First-principles data

1. Ta2LuN2 in No. 166: r2SCAN bulk modulus B 259 GPa
2. Ba6CeO8 in Fm-3m, temperature: 300: Boltzmann equation in r²SCAN κl,avg (300 K, phonon BTE, r2SCAN) 1.72 W/(m K), lowest directional κL at 300 K (r2SCAN, phonon BTE) 1.72 W/(m K), ratio of largest to smallest principal lattice thermal conductivity at 300 K from the phonon Boltzmann equation at the r²SCAN level 1.00, r2SCAN average phonon linewidth-to-frequency ratio at 300 K 6.9 %, r2SCAN coherence fraction κC/(κP + κC) at 300 K 21 %
3. SnK2SbCl in No. 156, temperature: 300, bands: hse06, carriers: electrons, doping: 19: strained cells' stresses (r²SCAN+rVV10) longitudinal elastic stiffness given to AMSET 44 GPa
4. Ni3MnTi2Sb3 in No. 44: r2SCAN average volume per atom 17 Å³ per atom